Simulation summary

Crystal	System	Functional	Remark	ΔE vs. the stoichiometric interface (ref. N2, 0 K, uncorrected) [eV per N added]
wurtzite-phase Al0.67Sc0.33N(0001) layer between two tungsten (110) contacts held at the same potential	8 cation planes thick, ordered alloy with zigzag chains of the rarer cation, bcc W strained to fit the film, abrupt single-domain model, with 1 N added for each outermost cation at its top interface, polarized away from the top interface	PBEsol on r²SCAN+rVV10 geometries	not checked against measurements; an electrode reconstructed; includes any change in the interface's reconstruction	-0.46